DFT results

CaTiO3 (calcium titanate) in Cmcm, orthorhombic by r2SCAN => nearest-neighbour Ti–O distance 1.95 Å, nearest-neighbour Ca–O distance 2.33 Å
Cd2 S1 Se2 Zn1 in Cmc2_1, orthorhombic by r²SCAN+rVV10 => nearest-neighbour Zn–S distance 2.33 Å, nearest-neighbour Zn–Se distance 2.45 Å, nearest-neighbour Cd–S distance 2.54 Å
As1 Li1 Ni1 O4 in Pnma, orthorhombic by r²SCAN+U => nearest-neighbour As–O distance 1.67 Å, nearest-neighbour Ni–O distance 2.04 Å, nearest-neighbour Li–O distance 2.08 Å
Ba4MnRuO8 in Cmmm by r²SCAN+U => nearest-neighbour Mn–O distance 1.93 Å, nearest-neighbour Ru–O distance 1.96 Å, nearest-neighbour Ba–O distance 2.68 Å
Ba1 Pr2 S5 Zn1 in I4/mcm, tetragonal by r2SCAN => nearest-neighbour Zn–S distance 2.29 Å, nearest-neighbour Pr–S distance 2.82 Å, nearest-neighbour Ba–S distance 3.41 Å
Ca1 O4 Zn3 in Cm, monoclinic by r2SCAN => nearest-neighbour Zn–O distance 1.93 Å, nearest-neighbour Ca–O distance 2.14 Å
calcite-type aluminum orthoborate by r2SCAN => nearest-neighbour B–O distance 1.38 Å, nearest-neighbour Al–O distance 1.93 Å
BaMg(SO4)2 in R-3 by r2SCAN => nearest-neighbour S–O distance 1.48 Å, nearest-neighbour Mg–O distance 2.08 Å, nearest-neighbour Ba–O distance 2.87 Å